Simulation summary

L10 MnIr (space group P4/mmm)
functional: PBE
modulus of elasticity in shear: 166.5 GPa
tensile modulus: 405 GPa

NiB4 (space group #58)
functional: r2SCAN
modulus of elasticity in shear: 105 GPa
tensile modulus: 277 GPa

ScHfCu (space group #107)
functional: PBE
modulus of elasticity in shear: 40 GPa
tensile modulus: 105 GPa

LiC6 (space group P6/mmm)
functional: r2SCAN
modulus of elasticity in shear: 126 GPa
tensile modulus: 301 GPa

Li4SeO5 (space group #15)
functional: r2SCAN
modulus of elasticity in shear: 43 GPa
tensile modulus: 109 GPa

NaRu2As2 (space group I4/mmm)
functional: r2SCAN+rVV10
modulus of elasticity in shear: 41 GPa
tensile modulus: 106 GPa

KGdTe2 (space group R-3m)
functional: r2SCAN
modulus of elasticity in shear: 18.5 GPa
tensile modulus: 46 GPa

Cu3BrCl2 (space group Cmc21)
functional: r2SCAN+rVV10
modulus of elasticity in shear: 10 GPa
tensile modulus: 27 GPa